Calculated properties

We ran SevenNet-l3i5+D3(BJ) (machine-learned potential) on Cd3Hg3SSe5 [P3m1, trigonal] and found that its volume is 29 Å^3/atom.